Computed values

Ba3Mg4Pd4 (Immm, #71) | r2SCAN | Mg–Pd nearest-neighbor distance 2.80 Å | Ba–Pd nearest-neighbor distance 3.26 Å
CrRu2 (C2/m, #12) | r2SCAN | Cr–Ru nearest-neighbor distance 2.58 Å | distance between nearest ruthenium atoms 2.62 Å
LaSb2O6 (P-31m, #162) | r2SCAN | Sb–O nearest-neighbor distance 2.06 Å | La–O nearest-neighbor distance 2.49 Å
BaP4O11 (P21/c) | r2SCAN | P–O nearest-neighbor distance 1.46 Å | Ba–O nearest-neighbor distance 2.62 Å
TiTa3C2As2 (P3m1, #156) | r2SCAN | Ti–C nearest-neighbor distance 2.19 Å | Ta–C nearest-neighbor distance 2.22 Å | Ti–As nearest-neighbor distance 2.62 Å | Ta–As nearest-neighbor distance 2.64 Å
Sc6Sn2ON (Fm-3m, #225) | r2SCAN | Sc–N nearest-neighbor distance 2.20 Å | Sc–O nearest-neighbor distance 2.24 Å | Sc–Sn nearest-neighbor distance 3.14 Å
Na3Cr2VO6 (C2/m, #12) | r2SCAN+U | Cr–O nearest-neighbor distance 2.00 Å | V–O nearest-neighbor distance 2.02 Å | Na–O nearest-neighbor distance 2.31 Å
ordered PdIn0.5Al0.5 (P2_1, #4) | r2SCAN | Pd–Al nearest-neighbor distance 2.56 Å | Pd–In nearest-neighbor distance 2.68 Å